At the r2SCAN+rVV10 level, a random alloy of W(S1−xTex)2 (x = 0.3635) (R3m, rhombohedral) shows a formation enthalpy of -0.58 eV/atom.